DFT results

Rb2LiIrF6 [Fm-3m] by r²SCAN => convex hull distance ΔE_hull 8 meV/atom, E_coh per atom 4.10 eV atom⁻¹, mass density 5.74 g/cm^3, formation enthalpy with spin-orbit coupling -2.568 eV atom⁻¹
C3H3N3S3 [P-1] by r2SCAN+rVV10 => convex hull distance ΔE_hull 100 meV/atom, E_coh per atom 4.53 eV atom⁻¹, mass density 1.85 g/cm^3